Simulation summary

## HfCu6Zn2Ga4 in Immm
r²SCAN results
incompressibility: 134 GPa